Simulation summary

the Ta$_4$Al$_2$C$_3$(01$\bar{1}$2) surface (P$\bar{3}$m1, #164) was studied in DFT (r2SCAN), where its surface energy equals 1.9 J/m².
PtSbAs (Pca2$_1$, #29) was studied in the study of doping limits (r²SCAN+rVV10, against HSE06's band edges), where its n-type doping limit below the conduction-band bottom equals -1.04 eV.
Cu$_2$HfI$_6$ (P2$_1$/c, #14) was studied in r²SCAN+D4, where its computed least direct gap equals 1.88 eV.
Within r²SCAN+rVV10, ThOTe (P4/nmm, #129) is found to have a density of 9.58 g/cm³, an energy above competing phases of -97 meV/atom and a cohesive energy of 6.84 eV/atom. Experimentally, it has a density of 9.72 g/cm³ (PbFCl type, X-ray density, X-ray diffraction).
Within DFT (r2SCAN), NbCoSi (Pnma, #62) is found to have a volume of 13 Å³ per atom.
Within r²SCAN+rVV10, Ba$_4$As$_2$Br (R$\bar{3}$m, #166) is found to have a formation energy of -1.5 eV per atom.
Within DFT (r2SCAN), TiPt6Bi (R-3m) (no spin) is found to have a volume of 17 Å³ per atom.
Ba$_2$SnSe$_3$F$_2$ (Pnma, #62) was studied in hybrid DFT (HSE06), where its computed least direct gap equals 2.78 eV.